Calculated properties

crystal & case & method & remark & result \\
\hline
dissociation of adsorbed SiH3Cl into adsorbed SiH2Cl and H on the Ni-covered, Si-terminated NiSi2(111) surface (15.6 Ni nm⁻²) & slab area 1.15 × 10⁻¹⁴ cm² per cell & rev-vdW-DF2 & - & TS Si···H distance (bond cleavage) 2.62 angstrom; abs(ν_imag) at the TS, rigid slab 100 cm⁻¹; transition-state net Bader charge of the adsorbate -0.18 e; zero-point energy correction to the forward activation energy -0.04 eV \\
SiH3N(CH3)2* → SiH2N(CH3)2* + H* on Ni/Si-terminated NiSi(111) with 1.9 Me-amd per nm² & 1.54 nm² cell, Me-amd: N,N'-dimethylacetamidinate & rev-vdW-DF2 & the layer rearranges into a higher form than its reference, and a lower one may exist; the search may have missed a lower arrangement of the layer & TS Si···H distance (bond cleavage) 2.53 angstrom; abs(ν_imag) at the TS, rigid slab 418 cm⁻¹; transition-state net Bader charge of the adsorbate -0.63 e; zero-point energy correction to the forward activation energy -0.06 eV \\
reaction SiH4* + Cl* → SiH3* + HCl* on Si-terminated MnP-type RhSi(011) (axes b < a < c) precovered with 8.8 Cl per nm² & slab area 1.58 × 10⁻¹⁴ cm² per cell & rev-vdW-DF2 & DFT didn't follow the whole path & TS Si···H distance (bond cleavage) 2.11 angstrom; H-Cl bond length in the transition state (forming bond) 1.45 angstrom; abs(ν_imag) at the TS, rigid slab 480 cm⁻¹; transition-state net Bader charge of the adsorbate 0.21 e; zero-point energy correction to the forward activation energy -0.08 eV \\